According to MACE-MPA-0 (machine-learned potential), SrAg$_3$ (P6$_3$/mmc) has an enthalpy of formation of -0.22 eV per atom.